Calculated properties

Q: What does HISS give for Ni_i^× in zirconium nickel silicide (ZrNiSi) (Pnma, #62) (24-atom simulation cell) (remark: doubtful: the average over energy may be far from the value at the Fermi level itself, and can even change the other way)?
A: The density of states within about 0.4 eV of the Fermi energy is 0.270 states/eV per atom.

Q: What does HSE06 give for In4AlPSb4(100) surface (Imm2, #44) (slab thickness = 8.9 Å)?
A: The calculated minimum direct band gap is 1.423 eV.

Task: estimate the HSE06+D3(BJ) result for TiMoSe3Te (P3m1, #156).
Answer: density of states within about 0.4 eV of the Fermi energy 0.226 states/eV per atom

Q: What does WC give for Sb substituting for Au in Nb3Au2 (I4/mmm) (1 in 10)?
A: The density of states within about 0.4 eV of the Fermi energy is 0.623 states/eV per atom.